{"compound": "single-silanol-terminated (101) surface of α-cristobalite SiO2 with a hydroxyl density of 4.9 nm⁻²", "system": "etch step (*O)SiF3 + HF(g) + H2O(g) → *OH + H2O(g) + SiF4(g) (HF breaking the last Si-O back bond, with H2O as the proton's relay), supercell cross-section 1.63 nm²", "method": "r2SCAN+rVV10", "vacuum-aligned HOMO level of the starting slab [eV]": -8.27, "lowest unoccupied orbital energy of the initial slab on the absolute vacuum scale [eV]": -1.60, "position of the slab's highest occupied electronic level after the step and loss of any gaseous product (vacuum level set to zero) [eV]": -8.09, "lowest unoccupied energy level of the slab relative to vacuum after the reaction step and removal of any gaseous product [eV]": -1.50}